Calculated properties

Task: estimate the HSE06 hybrid DFT result for an In vacancy near the interface of HfO2 on In-terminated InAs(001) (6.7 Å into the InAs from interface 2, the lower cation-terminated (001) face of InAs against HfO2, at a site bonded to 4 As) (remark: one site in one model; one charge is only metastable; the defect moves or rebonds away from this site; this method missed its lab check).
Answer: vertical level above valence band of InAs (charge 0 to +1) 0.44 eV, relaxation energy after the vertical transition (charge 0 to +1) 0.38 eV and mass-weighted displacement ΔQ between the charge states (+1/0) 9.3 amu^½ Å